Calculated properties

| formula | symmetry | case | theory | remark | result |
|---|---|---|---|---|---|
| Au7Zn | Fm-3m | - | r²SCAN+rVV10 | - | density of states within about 0.4 eV of the Fermi energy 0.293 states/eV per atom |
| β-MoGe2 | - | Sb_Ge defect, 1 in every 18 substituted | r²SCAN+D3(BJ) | - | density of states within about 0.4 eV of the Fermi energy 0.212 states/eV per atom |
| FeGa5 | I4/mcm | - | r²SCAN | - | density of states within about 0.4 eV of the Fermi energy 0.390 states/eV per atom; spin polarisation near the Fermi level -36.27 %; maximum spin magnetic moment on a single atom 1.797 μB |
| NbCrMo4 | P2/m | - | r²SCAN | - | density of states within about 0.4 eV of the Fermi energy 0.573 states/eV per atom; G_VRH 109.6 GPa; VRH Young's modulus 286.8 GPa; Poisson's ratio from the Hill-averaged bulk and shear moduli 0.308; vL (polycrystal) 6.431 km/s; speed of sound (shear waves, polycrystal) 3.387 km/s |
| Y2Sc2O | P4/mmm | Sc_Y[0] defect, 30-atom simulation cell | HSE06 | - | density of states within about 0.4 eV of the Fermi energy 0.803 states/eV per atom |
| B2 TiRu | Pm-3m | Al_Ru defect, 1 in every 16 substituted | PBEsol | - | density of states within about 0.4 eV of the Fermi energy 0.361 states/eV per atom |
| Rh4Cu5 | I4/mmm | - | r²SCAN+rVV10 | - | density of states within about 0.4 eV of the Fermi energy 1.046 states/eV per atom |
| Au3Cu4 | Fmmm | - | r²SCAN+SOC | - | density of states within about 0.4 eV of the Fermi energy 0.279 states/eV per atom |
| 2H-TaSe2 | - | - | MS0 | doubtful: a reported test of magnetic order or of stability may not show what is said of it | density of states within about 0.4 eV of the Fermi energy 0.627 states/eV per atom |
| Ta5Mo4Fe | P4/mmm | V_Fe[0] defect, 40-atom simulation cell | r²SCAN+rVV10 | - | density of states within about 0.4 eV of the Fermi energy 0.706 states/eV per atom; spin polarisation near the Fermi level 0.88 %; maximum spin magnetic moment on a single atom 1.815 μB |
| Y3Ir7B2 | C2/m | V_Y[0] defect (20-fold site), 36-atom simulation cell | r²SCAN+SOC | - | density of states within about 0.4 eV of the Fermi energy 0.736 states/eV per atom |
| Nb15In | Pm-3m | neutral N interstitial, 32-atom cell | PBEsol | - | density of states within about 0.4 eV of the Fermi energy 0.999 states/eV per atom |